DFT results

| crystal | symmetry | system | theory | remark | substitution energy [eV] |
|---|---|---|---|---|---|
| tetragonal MgBeSi2As4 | I-4 | point defect Sb(Si) (site 2 of 2), substituted fraction x = 1/16 | DFT (PBEsol) | doubtful | 1.18 |
| stannite Cu2HgSiTe4 | - | point defect Ru(Hg), substituted fraction x = 1/4 | DFT (PBEsol) | - | 1.83 |
| monoclinic Ga3PAsSb | Pm | point defect Sn(Ga) (site 6 of 6), substituted fraction x = 1/12 | SOGGA | doubtful | 1.07 |
| tetragonal ScZr4N4 | I4/m | point defect In(Sc), substituted fraction x = 1/4 | hybrid DFT (HSE06) | - | 4.33 |